When rhombohedral CaLa2Ni6Pt3 intermetallic (R-3m) is calculated with r²SCAN, the Fermi-level DOS projected onto Ca 3d orbitals (per eV per Ca atom) is 0.16, the Fermi-level DOS projected onto La 5d orbitals (per eV per La atom) is 0.27, the Fermi-level DOS projected onto La 4f orbitals (per eV per La atom) is 0.033, the Fermi-level DOS projected onto Ni 3d orbitals (per eV per Ni atom) is 0.60 and the Fermi-level DOS projected onto Pt 5d orbitals (per eV per Pt atom) is 0.27.